r2SCAN with a full core hole run on InGaZnO4 (amorphous, low density, 5.24 g/cm³), O atom (of a hydroxyl; neighbours Ga at 2.09 Å (which has 5 O), Ga at 2.10 Å (5 O), Zn at 2.15 Å (4 O); H at 0.968 Å; 0.97 Å from the defect) at interstitial H (charge +1; as a hydroxyl; nearest metals Ga at 2.4 Å, Ga at 2.5 Å, Ga at 2.5 Å, Ga at 2.6 Å and Zn at 2.8 Å), 1 eV broadening, energies calibrated against the measured ZnO peak (remark: such values missed their lab check; a learned potential made the glass) finished: onset of the O K-edge absorption (where the cross-section reaches 0.25 Mb) = 533.77 eV, centroid of the O K-edge absorption (over 528 to 548 eV) = 539.55 eV, peak energy of the O K-edge absorption (1st of 3 peaks) = 535.9 eV, peak energy of the O K-edge absorption (2nd of 3 peaks) = 539.0 eV, peak energy of the O K-edge absorption (3rd of 3 peaks) = 542.4 eV